| Compound | System | Theory | Remark | QCC C_Q for Zn-67 [MHz] |
|---|---|---|---|---|
| amorphous InGaZnO4 | Zn atom (bonded to 4 O; 3.13 Å from the defect) at an O vacancy (charge +2; the missing O was bonded to 2 In and 1 Zn; nearest metals Zn at 2.0 Å, In at 2.1 Å, In at 2.3 Å, Zn at 2.7 Å and Zn at 3.1 Å) | LAK on r²SCAN geometries | such values missed their lab check; a learned potential made the glass | -35.8 |